[HISS] an O vacancy with added H near the interface of amorphous HfO2 on amorphous SiO2, 1.5 Å into the amorphous SiO2 from interface 1 (remark: one site in one model; shallow levels aren't counted; the passivant doesn't stay bonded at the defect; the defect moves or rebonds away from this site; includes a wider rearrangement of the stack; its depth differs with its charge): thermodynamically stable charge state with EF at the valence band maximum of amorphous HfO₂ = 3 e, stable defect charge for the Fermi level at the bottom of the conduction band of amorphous HfO₂ = -1 e